Calculated properties

Crystal & Symmetry & Functional & Reflectance (450 nm) [%] & Reflectance (550 nm) [%] & Reflectance (633 nm) [%] & Reflectance (650 nm) [%] \\
\hline
rhombohedral Cu2RhSr & R3m & r2SCAN & 51 & 51 & 48 & 47 \\
TiMoNi6 & Pmm2 & r2SCAN & 64 & 61 & 62 & 62 \\
tetragonal In3Pd2Rh & P4/mmm & r2SCAN & 39 & 41 & 51 & 53 \\
tetragonal Cu2Hf3Sc & P4mm & r2SCAN & 53 & 57 & 53 & 53 \\
cubic Ba3SbO & Pm-3m & r2SCAN+rVV10 & 31 & 22 & 11 & 10 \\
orthorhombic PdNi5P2 & Immm & r2SCAN & 49 & 50 & 52 & 53 \\
rhombohedral Al7Pd2Mg3 & R-3m & r2SCAN & 72 & 71 & 71 & 71 \\
orthorhombic NiCoTh2Si4 & Amm2 & r2SCAN & 48 & 51 & 52 & 52 \\